First-principles data

Formula  Space group  Case  Method  Result
cubic LiCo4AlO8  F-43m  temperature: 300  r2SCAN+U  lattice thermal conductivity along c at 300 K by the Boltzmann equation in r2SCAN+U 76.32 W/(m K)
Hg2Ni3O8  C2/m  temperature: 300  r2SCAN+U  lattice thermal conductivity along c at 300 K by the Boltzmann equation in r2SCAN+U 8.80 W/(m K)
cubic nickel dioxide (NiO2)  Fd-3m  temperature: 300  r2SCAN+U  lattice thermal conductivity along c at 300 K by the Boltzmann equation in r2SCAN+U 96.11 W/(m K); rise in the lattice thermal conductivity in r2SCAN+U at 300 K with one isotope of each element 11.1 %
tetragonal Ti3GeO8  P-4m2  temperature: 300  r2SCAN+U  lattice thermal conductivity along c at 300 K by the Boltzmann equation in r2SCAN+U 6.33 W/(m K)
Cu2O3  Fdd2  temperature: 300, grain: 50  r2SCAN+U  lattice thermal conductivity along c at 300 K by the Boltzmann equation in r2SCAN+U 18.09 W/(m K); share of the lattice thermal conductivity in r2SCAN+U at 300 K that is left in grains of 50 nm 37 %
monoclinic AlWO4  C2/m  temperature: 300  r2SCAN+U  lattice thermal conductivity along c at 300 K by the Boltzmann equation in r2SCAN+U 27.50 W/(m K)
MgMoO4  P-1  temperature: 300  r2SCAN+U  lattice thermal conductivity along c at 300 K by the Boltzmann equation in r2SCAN+U 2.18 W/(m K)
orthorhombic SrCu2O4  Ibam  temperature: 300  r2SCAN+U  lattice thermal conductivity along c at 300 K by the Boltzmann equation in r2SCAN+U 5.01 W/(m K)
monoclinic Cu2MgO4  P2/m  temperature: 300  r2SCAN+U  lattice thermal conductivity along c at 300 K by the Boltzmann equation in r2SCAN+U 10.10 W/(m K)
hexagonal barium nickelate (BaNiO3)  P63cm  temperature: 300  r2SCAN+U  lattice thermal conductivity along c at 300 K by the Boltzmann equation in r2SCAN+U 39.18 W/(m K)
monoclinic V2SiB2O10  C2  temperature: 300  r2SCAN+U  lattice thermal conductivity along c at 300 K by the Boltzmann equation in r2SCAN+U 3.70 W/(m K)
trigonal CuBe2CoO4  P-3m1  temperature: 300  r2SCAN+U  lattice thermal conductivity along c at 300 K by the Boltzmann equation in r2SCAN+U 60.48 W/(m K)